Simulation summary

Q: What does optB88-vdW//rev-vdW-DF2 give for SiF3N(CH3)2 adsorbed on Ni-terminated δ-Ni2Si(100) (axes b < a < c) (remark: the same calculation in rev-vdW-DF2 missed its lab check)?
A: The E_ads (negative if bound) is -1.18 eV and the formation energy against CH4(g), NH3(g), SiH4(g), HF(g) and H2(g) is -3.96 eV.

Task: estimate the optB88-vdW//rev-vdW-DF2 result for the formation of Co* and cyclo[CCHCHCHCH]* from Co(cyclo[CCHCHCHCH])* on the CoSi2(111) surface terminated by Si atoms (remark: this method puts whole depositions too far uphill).
Answer: energy change of the surface reaction, each species adsorbed on its own 0.42 eV

Task: estimate the DLPNO-CCSD(T)/CBS//B3LYP-D4 plus ωB97M-V/SMD solvation with no outer waters result for the aqueous equilibrium [Au(H2O)2]⁺ + C3H2O4²⁻ ⇌ [Au(C3H3O4)(OH)]⁻ + H2O (ligand, in any protonation state: malonate) (remark: the same calculation in ωB97M-V/SMD missed its lab check; the method's mean absolute error on like measurements is 9.5 log units).
Answer: decadic logarithm of the complexation constant at 25 °C 15.7

Task: estimate the transition-state theory on optB88-vdW//r2SCAN+rVV10 result for (cyclopentadienyl)tris(dimethylamido)hafnium adsorbed on a full inhibitor layer of butanethiol (bound by BuSH → C4H9* + S* + ½ H2; 2.7 per nm²), less one molecule per cell, on W (110), bare (surface cell area 1.48 nm²) (remark: not checked against measurements; with estimated vibrations).
Answer: Arrhenius E_des for intact molecular desorption at 250 °C 1.36 eV, log10[k_des,mol (s⁻¹)] at 150 °C 7.8, log10[k_des,mol (s⁻¹)] at 250 °C 10.9 and log10[k_des,mol (s⁻¹)] at 350 °C 13.0

Q: What does PBE0-D3(BJ)//ωB97X-D3(BJ) give for the gas-phase dissociative ionization e⁻ + ZnEt2(SMe2) → ZnEt(SMe2) + C2H5⁺ + 2 e⁻ (remark: not checked against measurements)?
A: The thermochemical onset at 0 K is 10.89 eV.

Task: estimate the HSE06 hybrid DFT result for a Si dangling bond (backed by three Si, a centre of the Pb family) near the interface of SiO2 on (110)-oriented Si (0.9 Å into the Si from interface 1, total charge 0, reaction: Si• + NH3 → Si-NH2 + H) (remark: one path at one site in one model; the released atom ends up bonded, not free; an end point may not be fully relaxed; the path dips below its start; not checked against measurements).
Answer: reaction energy ΔEr (EFS − EIS) 0.18 eV

Q: What does r2SCAN meta-GGA give for an O atom (bonded to 1 Ga and 2 Zn; 3.12 Å from the defect) at interstitial H (charge -1; as H on metal; nearest metals Ga at 1.6 Å, Ga at 2.1 Å, Zn at 3.3 Å, In at 3.3 Å and Ga at 3.3 Å) in amorphous InGaZnO4 (remark: not checked against measurements; a learned potential made the glass; usually not the lowest form at this charge; without the cell's charged background, about 0.2 eV higher per unit of positive charge; with the core hole its sign may differ)?
A: The O 1s XPS binding energy shift (initial-state approximation) referenced to the mean of all O sites in the defect-free film is -0.63 eV and the initial-state contribution to the O 1s binding energy shift, referenced to the same atom with no defect present is -0.05 eV.

Task: estimate the DFT (PBEsol) result for a rutile cell of 8 TiO2 formula units in which germanium replaces 1 of the titanium atoms (pseudomorphic (110) layer, biaxial strain ε∥ = +2%, sp. gr. Cm) (remark: not checked against measurements; for one orientation of the dopants).
Answer: softest optical mode frequency at Γ (24 atoms per cell, LO-TO splitting not included) 35 1/cm and highest optical phonon frequency at q = 0 (24-atom cell, no non-analytical correction) 785 1/cm